Computed values

Crystal & Symmetry & System & Theory & Result \\
\hline
tetragonal InBN2 & P-4m2, tetragonal & - & PET-OMat-S+D3(BJ) (machine-learned potential) & shear modulus (Hill average) 109.1 GPa; Young's modulus (Hill average) 278.4 GPa; elastic constant C11 369.7 GPa; elastic constant C12 75.28 GPa; elastic constant C13 148.0 GPa; elastic constant C33 403.5 GPa \\
hexagonal NbCrSi & P-62m, hexagonal & ε_[11-20] = +1.6%, uniaxial & DFT-PBEsol & volume 13.8 Å³ per atom \\